Calculated properties

With DFT (PBEsol), we obtain for La₄NiBi₂ [I4̄2d] a ρ of 8.10 g/cm3, a formation energy ΔEcp relative to the most competing phases of 95 meV per atom and a total DOS at the Fermi energy of 0.75 per eV per atom.

Calculations on Cu₆WSiSe₈ [F4̄3m] with r2SCAN+rVV10 yield a ρ of 6.08 g/cm3, a formation energy ΔEcp relative to the most competing phases of -6 meV per atom and a crystal binding energy relative to isolated atoms of 4.08 eV/atom.

With r2SCAN meta-GGA, we obtain for AlSnTaO₆ [P4₂nm] a ρ of 7.18 g/cm3, a formation energy ΔEcp relative to the most competing phases of 37 meV per atom and a crystal binding energy relative to isolated atoms of 6.26 eV/atom.

With r2SCAN+rVV10, we obtain for Sr₂Sb [I4/mmm] a ρ of 4.43 g/cm3, a formation energy ΔEcp relative to the most competing phases of 30 meV per atom, a crystal binding energy relative to isolated atoms of 3.29 eV/atom and a total DOS at the Fermi energy of 0.27 per eV per atom.

With r2SCAN+U, we obtain for MnVO3 [P-1] a ρ of 4.82 g/cm3 and a formation energy ΔEcp relative to the most competing phases of 12 meV per atom.

With r2SCAN meta-GGA, we obtain for BiBO₃ [P2₁3] a ρ of 6.54 g/cm3, a formation energy ΔEcp relative to the most competing phases of 75 meV per atom and a crystal binding energy relative to isolated atoms of 5.31 eV/atom.

With r2SCAN+U, we obtain for brannerite-type MnV2O6 [C2/m] a ρ of 4.13 g/cm3 and a formation energy ΔEcp relative to the most competing phases of -16 meV per atom.

Calculations on SiSe₂ [P2/c] with r2SCAN+rVV10 yield a ρ of 3.70 g/cm3, a formation energy ΔEcp relative to the most competing phases of 15 meV per atom and a crystal binding energy relative to isolated atoms of 3.90 eV/atom. In the lab, SiSe2 (Ibam) shows a density of 3.65 g/cm³. In the lab, SiSe2 (phase not stated) shows a cohesive energy of 3.61 eV per atom (heats of formation).

With r2SCAN+U, we obtain for K₂Ba(VO)₂(P₂O₇)₂ [Cm] a ρ of 3.08 g/cm3 and a formation energy ΔEcp relative to the most competing phases of 41 meV per atom.

With r2SCAN+rVV10, we obtain for ordered AgInTe₀.₅Se₁.₅ [C2] a ρ of 5.79 g/cm3, a formation energy ΔEcp relative to the most competing phases of 6 meV per atom and a crystal binding energy relative to isolated atoms of 3.21 eV/atom.

With r2SCAN meta-GGA, we obtain for BeGeAs2 [Pca21] a ρ of 4.86 g/cm3, a formation energy ΔEcp relative to the most competing phases of 6 meV per atom and a crystal binding energy relative to isolated atoms of 3.59 eV/atom.

Calculations on Rb₅In₄I₉ [P4/mmm] with r2SCAN+rVV10 yield a ρ of 4.79 g/cm3, a formation energy ΔEcp relative to the most competing phases of 34 meV per atom and a crystal binding energy relative to isolated atoms of 2.69 eV/atom.

With r2SCAN meta-GGA, we obtain for Cs₃GdSc₂O₆ [C2/m] a ρ of 6.01 g/cm3, a formation energy ΔEcp relative to the most competing phases of 92 meV per atom and a crystal binding energy relative to isolated atoms of 5.39 eV/atom.

With r2SCAN meta-GGA, we obtain for Ni₂FeGa [P4/mmm] a ρ of 8.66 g/cm3, a formation energy ΔEcp relative to the most competing phases of 49 meV per atom, a crystal binding energy relative to isolated atoms of 4.40 eV/atom and a total DOS at the Fermi energy of 0.39 per eV per atom.

With r2SCAN meta-GGA, we obtain for Sc₃CSe₂ [P3̄m1] a ρ of 4.78 g/cm3, a formation energy ΔEcp relative to the most competing phases of 38 meV per atom, a crystal binding energy relative to isolated atoms of 5.64 eV/atom and a total DOS at the Fermi energy of 0.33 per eV per atom.

With r2SCAN meta-GGA, we obtain for face-centered cubic Sm a ρ of 7.37 g/cm3 and a total DOS at the Fermi energy of 1.24 per eV per atom. In the lab, Sm (hexagonal) shows a density of 7.5 g/cm³.

Calculations on AgF [P63/mmc] with r2SCAN meta-GGA yield a ρ of 7.43 g/cm3, a formation energy ΔEcp relative to the most competing phases of -17 meV per atom and a crystal binding energy relative to isolated atoms of 3.02 eV/atom. In the lab, AgF (Fm-3m) shows a cohesive energy of 571 kJ/mol (heats of formation). In the lab, AgF (rock salt (B1), Fm-3m) shows a density of 7.076 g/cm³.

With r2SCAN meta-GGA, we obtain for ScHf₂NbGe₈ [Imm2] a ρ of 8.47 g/cm3, a formation energy ΔEcp relative to the most competing phases of 43 meV per atom, a crystal binding energy relative to isolated atoms of 4.96 eV/atom and a total DOS at the Fermi energy of 0.27 per eV per atom.

With HSE06 hybrid DFT, we obtain for Tb3BiO7 [Cmcm] a ρ of 8.66 g/cm3 and a formation energy ΔEcp relative to the most competing phases of 10 meV per atom.

Calculations on CsSc₃O₅ [Cmcm] with r2SCAN meta-GGA yield a ρ of 4.13 g/cm3, a formation energy ΔEcp relative to the most competing phases of 33 meV per atom and a crystal binding energy relative to isolated atoms of 6.41 eV/atom.

Calculations on LaV₂CP₂ [P4/mmm] with r2SCAN meta-GGA yield a ρ of 5.90 g/cm3, a formation energy ΔEcp relative to the most competing phases of 226 meV per atom, a crystal binding energy relative to isolated atoms of 5.51 eV/atom and a total DOS at the Fermi energy of 0.47 per eV per atom.

Calculations on KLa₂AgTe₄ [P2₁/c] with r2SCAN meta-GGA yield a ρ of 5.29 g/cm3, a formation energy ΔEcp relative to the most competing phases of 17 meV per atom and a crystal binding energy relative to isolated atoms of 4.07 eV/atom.

Calculations on BiSI [P-3m1] with r2SCAN+rVV10 yield a ρ of 6.23 g/cm3, a formation energy ΔEcp relative to the most competing phases of 43 meV per atom and a crystal binding energy relative to isolated atoms of 2.79 eV/atom. When BiSI (paraelectric phase I, Pnma) is measured, the density is 6.75 g/cm³ (X-ray density).

Calculations on Zr₃AlN [Cmcm] with r2SCAN meta-GGA yield a ρ of 5.97 g/cm3, a formation energy ΔEcp relative to the most competing phases of -44 meV per atom, a crystal binding energy relative to isolated atoms of 6.19 eV/atom and a total DOS at the Fermi energy of 0.51 per eV per atom.

Calculations on Y2Si2O7 [P2/c] with r2SCAN+rVV10 yield a ρ of 4.20 g/cm3, a formation energy ΔEcp relative to the most competing phases of 43 meV per atom and a crystal binding energy relative to isolated atoms of 6.99 eV/atom. Experiment gives Y2Si2O7 (phase not stated) a density of 4.06 g/cm³.

With HSEsol, we obtain for Al₃₂Sn₁₅Te₁₆Se [P4̄] a ρ of 4.20 g/cm3 and a formation energy ΔEcp relative to the most competing phases of 110 meV per atom.

Calculations on Ba7V4O17 [R-3m] with r2SCAN meta-GGA yield a ρ of 4.69 g/cm3, a formation energy ΔEcp relative to the most competing phases of 85 meV per atom and a crystal binding energy relative to isolated atoms of 5.93 eV/atom.

Calculations on IrPt₆CuSi₄ [P4̄2m] with r2SCAN meta-GGA yield a ρ of 14.13 g/cm3 and a total DOS at the Fermi energy of 0.251 per eV per atom.

With r2SCAN meta-GGA, we obtain for MgCu [Pm3̄m] a ρ of 4.81 g/cm3, a crystal binding energy relative to isolated atoms of 2.86 eV/atom and a total DOS at the Fermi energy of 0.28 per eV per atom.

With r2SCAN meta-GGA, we obtain for Y₂₃CuAl₈O₄₈ [Pm] a ρ of 4.92 g/cm3, a formation energy ΔEcp relative to the most competing phases of 34 meV per atom and a crystal binding energy relative to isolated atoms of 6.92 eV/atom.

With r2SCAN meta-GGA, we obtain for MnRh2ZnSb [P3m1] a ρ of 8.94 g/cm3, a formation energy ΔEcp relative to the most competing phases of 39 meV per atom, a crystal binding energy relative to isolated atoms of 4.08 eV/atom and a total DOS at the Fermi energy of 0.41 per eV per atom.

Calculations on CaZr₂₀Nb₆N₂₇ [Fm3̄m] with r2SCAN meta-GGA yield a ρ of 7.30 g/cm3, a formation energy ΔEcp relative to the most competing phases of 56 meV per atom, a crystal binding energy relative to isolated atoms of 7.00 eV/atom and a total DOS at the Fermi energy of 0.30 per eV per atom.